DFT results

ordered Ge₀.₁₂₅Si₀.₈₇₅ [P4̄3m] (carriers: holes, per-atom: 0.1) was studied in PBEsol, where its superconducting transition temperature at a doping of 0.1 holes per atom equals 0.4 K, its anisotropic Tc at a doping of 0.1 holes per atom equals 0.4 K, its e-ph coupling parameter with 0.1 electrons removed per atom equals 0.35 and its ω_log at 0.1 holes/atom equals 27.4 meV.
Within r²SCAN, SrCa2Mg [Cmcm] is found to have a mean atomic volume of 41.5 Å3/atom.
Within r²SCAN, Mo5SiB2 [I4/mcm] is found to have a calculated density of 8.74 g/cc, an E_compound − E_competing phases of 3 meV atom⁻¹, a cohesion energy of 6.07 eV atom⁻¹ and a Fermi-level density of states of 0.57 per eV per atom. Experimentally, it has a density of 8.8 g/cm³ (T2, tetragonal D8).
ordered YGe₀.₂₅Si₀.₇₅ [Pmm2] was studied in r²SCAN, where its net magnetic moment μ equals 0.00 Bohr magnetons per atom.
Tm₂C₂Te [C2/m] was studied in r2SCAN+rVV10, harmonic, where its lowest optical phonon frequency ω_opt(Γ) in r2SCAN (< 0 if imaginary) equals 87 cm^-1, its highest optical phonon frequency at the Gamma point calculated with r2SCAN without LO/TO splitting equals 1501 cm^-1, its lowest phonon frequency at cell-doubling wave vectors from r2SCAN (negative values denote imaginary modes) equals 38 cm^-1, its r²SCAN minimum phonon frequency (negative if imaginary, otherwise set to 0) equals 0 cm^-1, its maximum phonon wavenumber at the r2SCAN level equals 1501 cm^-1 and its average phonon frequency (r2SCAN) equals 294 cm^-1.
Within Boltzmann equation in r2SCAN, titanium tin oxide (TiSn₂O₄) [P4₂/mbc] is found to have an off-diagonal fraction κOD/κL at 300 K (BTE, r2SCAN) of 17.49 %, a ratio of the largest to the smallest principal lattice thermal conductivity at 300 K calculated with r2SCAN of 2.76, a lowest directional κL at 300 K (r2SCAN) of 2.04 W/mK, a mean phonon Γ/ω (r2SCAN, 300 K) of 5.9 % and a directionally averaged lattice thermal conductivity κL at 300 K from the r2SCAN phonon BTE of 3.24 W/mK.
The (001) surface of K₂SnBi intermetallic [P2₁/m] was studied in r²SCAN, where its γ_surf equals 0.31 J m⁻².
Within r²SCAN, the (210) surface of indium silicide (In₃Si₂₃) [Pm3̄n] is found to have a γ_surf of 0.90 J m⁻².